First-principles data

the aqueous equilibrium [Ti(OH)4(H2O)2] + C6H6O ⇌ [Ti(C6H5O)(OH)3(H2O)] + 2 H2O, ligand, in any protonation state: phenolate; PBE0-D3(BJ)/SMD//B3LYP-D4 with no outer waters (remark: not checked against measurements, and ωB97M-V/SMD's mean absolute error on binding constants is 8.1 log units); log K$_{eq}$ at 25 °C 3.3
the aqueous equilibrium [RuO(O2)(OH)2(H2O)] + H2O2 ⇌ [RuO(HO2)(O2)(OH)(H2O)2], ligand, in any protonation state: peroxide; PBE0-D3(BJ)/SMD//B3LYP-D4 with 12 explicit outer waters (remark: not checked against measurements, and ωB97M-V/SMD's mean absolute error on binding constants is 1.8 log units; a ligand is largely a radical, so the oxidation state is only formal); log K$_{eq}$ at 25 °C 0.9
addition of H⁺ and Cl⁻ to neutral [ZrCl$_{3}$(OH)(H$_{2}$O)$_{2}$] in water to form [ZrCl$_{4}$(H$_{2}$O)$_{2}$] with elimination of H$_{2}$O; ωB97M-V/SMD//B3LYP-D4 with no outer waters and a literature proton hydration energy (remark: not checked against measurements, and ωB97M-V/SMD's mean absolute error on binding constants is 8.1 log units); log K$_{eq}$ at 25 °C 0.9; ΔG°_rxn(25 °C) -5.3 kJ/mol
the aqueous equilibrium [MoO(OH)3(H2O)] + Cl⁻ + H⁺ ⇌ [MoOCl(OH)2(H2O)2]; r2SCAN-D4/SMD//B3LYP-D4 with 12 explicit outer waters (remark: not checked against measurements, and ωB97M-V/SMD's mean absolute error on binding constants is 1.8 log units); log K$_{eq}$ at 25 °C -0.6
[WO$_{2}$(OH)$_{2}$(H$_{2}$O)$_{2}$](aq) + C$_{6}$H$_{6}$O$_{3}$ ⇌ [WO$_{2}$(C$_{6}$H$_{5}$O$_{3}$)(OH)(H$_{2}$O)](aq) + 2 H$_{2}$O, ligand, in any protonation state: maltolate; ωB97M-V/C-PCM//B3LYP-D4 with no outer waters (remark: not checked against measurements, and ωB97M-V/SMD's mean absolute error on binding constants is 8.1 log units); log K$_{eq}$ at 25 °C 8.0
formation of [As(C$_{4}$H$_{3}$O$_{6}$)(OH)$_{3}$]⁻ and H$_{2}$O from [AsO$_{2}$(OH)$_{2}$]⁻ and C$_{4}$H$_{6}$O$_{6}$ in aqueous media, ligand, in any protonation state: L-tartrate; PBE0-D3(BJ)/SMD//B3LYP-D4 with no outer waters (remark: not checked against measurements, and ωB97M-V/SMD's mean absolute error on binding constants is 8.1 log units); log K$_{eq}$ at 25 °C 3.9
formation of [TaF$_{2}$(OH)$_{4}$]⁻ and H$_{2}$O from [TaF(OH)$_{5}$]⁻ and HF in aqueous media; ωB97M-V/SMD//B3LYP-D4 with 12 explicit outer waters (remark: not checked against measurements, and ωB97M-V/SMD's mean absolute error on binding constants is 1.8 log units); log K$_{eq}$ at 25 °C 6.6; ΔG°_rxn(25 °C) -37.8 kJ/mol
reaction [MoO$_{4}$]²⁻ + C$_{2}$H$_{4}$O$_{3}$ ⇌ [MoO$_{3}$(C$_{2}$H$_{2}$O$_{3}$)]²⁻ + H$_{2}$O in aqueous solution, ligand, in any protonation state: glycolate; LC-ωPBE-D3(BJ)/SMD//B3LYP-D4 with no outer waters (remark: not checked against measurements, and ωB97M-V/SMD's mean absolute error on binding constants is 8.1 log units); log K$_{eq}$ at 25 °C 6.2
[MoO$_{2}$(OH)$_{2}$(H$_{2}$O)](aq) + HF ⇌ [MoO$_{2}$F(OH)(H$_{2}$O)$_{2}$](aq); PBE0-D3(BJ)/SMD//B3LYP-D4 with 12 explicit outer waters (remark: not checked against measurements, and ωB97M-V/SMD's mean absolute error on binding constants is 1.8 log units); log K$_{eq}$ at 25 °C 2.8
aqueous equilibrium [GeF3(OH)2]⁻ + HF ⇌ [GeF4(OH)(H2O)]⁻; ωB97M-V/C-PCM//B3LYP-D4 with no outer waters (remark: not checked against measurements, and ωB97M-V/SMD's mean absolute error on binding constants is 8.1 log units); log K$_{eq}$ at 25 °C 2.9
reaction [SnF$_{3}$(OH)$_{3}$]²⁻ + HF ⇌ [SnF$_{4}$(OH)$_{2}$]²⁻ + H$_{2}$O in aqueous solution; r2SCAN-D4/SMD//B3LYP-D4 with no outer waters (remark: not checked against measurements, and ωB97M-V/SMD's mean absolute error on binding constants is 8.1 log units); log K$_{eq}$ at 25 °C 9.7
addition of H⁺ and Cl⁻ to neutral [Zr(OH)$_{4}$(H$_{2}$O)$_{2}$] in water to form [ZrCl(OH)$_{3}$(H$_{2}$O)$_{2}$] with elimination of H$_{2}$O; LC-ωPBE-D3(BJ)/SMD//B3LYP-D4 with no outer waters and a literature proton hydration energy (remark: not checked against measurements, and ωB97M-V/SMD's mean absolute error on binding constants is 8.1 log units); log K$_{eq}$ at 25 °C 13.0
aqueous complexation of [TiO(H$_{2}$O)$_{5}$]²⁺ by C$_{2}$H$_{8}$O$_{7}$P$_{2}$ yielding [Ti(C$_{2}$H$_{7}$O$_{7}$P$_{2}$)(OH)(H$_{2}$O)$_{3}$]²⁺ + 2 H$_{2}$O, ligand, in any protonation state: 1-hydroxyethane-1,1-diphosphonate; r2SCAN-D4/SMD//B3LYP-D4 with no outer waters (remark: not checked against measurements, and ωB97M-V/SMD's mean absolute error on binding constants is 8.1 log units); log K$_{eq}$ at 25 °C 5.5
aqueous equilibrium [MoO(O2)2(OH)]⁻ + H2O2 ⇌ [MoO(HO2)(O2)2(H2O)]⁻, ligand, in any protonation state: peroxide; LC-ωPBE-D3(BJ)/SMD//B3LYP-D4 with no outer waters (remark: not checked against measurements, and ωB97M-V/SMD's mean absolute error on binding constants is 8.1 log units); log K$_{eq}$ at 25 °C -2.4
formation of [Ta(CH$_{3}$O$_{3}$S)(OH)$_{4}$(H$_{2}$O)] from [TaO(OH)$_{3}$(H$_{2}$O)$_{2}$], CH$_{3}$O$_{3}$S⁻ and H⁺ in aqueous solution with release of H$_{2}$O, ligand, in any protonation state: methanesulfonate; ωB97M-V/SMD//B3LYP-D4 with 12 explicit outer waters (remark: not checked against measurements, and ωB97M-V/SMD's mean absolute error on binding constants is 1.8 log units); log K$_{eq}$ at 25 °C 3.9; ΔG°_rxn(25 °C) -22.3 kJ/mol
the aqueous equilibrium [B(OH)3] + HF ⇌ [BF(OH)2] + H2O; ωB97M-V/C-PCM//B3LYP-D4 with no outer waters (remark: not checked against measurements, and ωB97M-V/SMD's mean absolute error on binding constants is 8.1 log units); log K$_{eq}$ at 25 °C 1.8
reaction [SiO(C$_{6}$H$_{4}$O$_{2}$)(OH)$_{2}$]²⁻ + C$_{6}$H$_{6}$O$_{2}$ ⇌ [Si(C$_{6}$H$_{4}$O$_{2}$)$_{2}$(OH)$_{2}$]²⁻ + H$_{2}$O in aqueous solution, ligand, in any protonation state: catecholate; PBE0-D3(BJ)/SMD//B3LYP-D4 with 12 explicit outer waters (remark: not checked against measurements, and ωB97M-V/SMD's mean absolute error on binding constants is 1.8 log units); log K$_{eq}$ at 25 °C 6.8
the aqueous equilibrium [MoO3F(H2O)2]⁻ + HF ⇌ [MoO2F2(OH)(H2O)]⁻ + H2O; PBE0-D3(BJ)/SMD//B3LYP-D4 with 12 explicit outer waters (remark: not checked against measurements, and ωB97M-V/SMD's mean absolute error on binding constants is 1.8 log units); log K$_{eq}$ at 25 °C -0.4
aqueous equilibrium [Hf(OH)2(H2O)6]²⁺ + NO3⁻ + H⁺ ⇌ [Hf(NO3)(OH)(H2O)5]²⁺ + 2 H2O, ligand, in any protonation state: nitrate; ωB97M-V/SMD//B3LYP-D4 with 12 explicit outer waters plus a DLPNO-CCSD(T) correction found without them (remark: not checked against measurements, and ωB97M-V/SMD's mean absolute error on binding constants is 1.8 log units); log K$_{eq}$ at 25 °C 5.9
[Sb(OH)$_{3}$](aq) + C$_{4}$H$_{6}$O$_{6}$ ⇌ [Sb(C$_{4}$H$_{4}$O$_{6}$)(OH)(H$_{2}$O)$_{2}$](aq), ligand, in any protonation state: L-tartrate; ωB97M-V/SMD//B3LYP-D4 with 12 explicit outer waters (remark: not checked against measurements, and ωB97M-V/SMD's mean absolute error on binding constants is 1.8 log units); log K$_{eq}$ at 25 °C 6.2; ΔG°_rxn(25 °C) -35.5 kJ/mol
formation of [TeO(C$_{2}$H$_{3}$O$_{2}$)(OH)$_{4}$]⁻ and H$_{2}$O from [TeO(OH)$_{5}$]⁻ and C$_{2}$H$_{4}$O$_{2}$ in aqueous media, ligand, in any protonation state: acetate; r2SCAN-D4/SMD//B3LYP-D4 with no outer waters (remark: not checked against measurements, and ωB97M-V/SMD's mean absolute error on binding constants is 8.1 log units); log K$_{eq}$ at 25 °C 0.1
complexation reaction [Ge(OH)$_{4}$] + C$_{3}$H$_{6}$O$_{3}$ ⇌ [Ge(C$_{3}$H$_{4}$O$_{3}$)(OH)$_{2}$(H$_{2}$O)] + H$_{2}$O in aqueous medium, ligand, in any protonation state: L-lactate; r2SCAN-D4/SMD//B3LYP-D4 with 12 explicit outer waters (remark: not checked against measurements, and ωB97M-V/SMD's mean absolute error on binding constants is 1.8 log units); log K$_{eq}$ at 25 °C 5.6
addition of H⁺ and Cl⁻ to neutral [Hf(OH)$_{4}$(H$_{2}$O)$_{2}$] in water to form [HfCl(OH)$_{3}$(H$_{2}$O)$_{2}$] with elimination of H$_{2}$O; ωB97M-V/SMD//B3LYP-D4 with 12 explicit outer waters plus a DLPNO-CCSD(T) correction found without them (remark: not checked against measurements, and ωB97M-V/SMD's mean absolute error on binding constants is 1.8 log units); log K$_{eq}$ at 25 °C 4.5
the aqueous equilibrium [SiO2(OH)2]²⁻ + C4H6O6 ⇌ [Si(C4H3O6)(OH)3]²⁻ + H2O, ligand, in any protonation state: L-tartrate; ωB97M-V/SMD//B3LYP-D4 with 12 explicit outer waters plus a DLPNO-CCSD(T) correction found without them (remark: not checked against measurements, and ωB97M-V/SMD's mean absolute error on binding constants is 1.8 log units); log K$_{eq}$ at 25 °C 18.5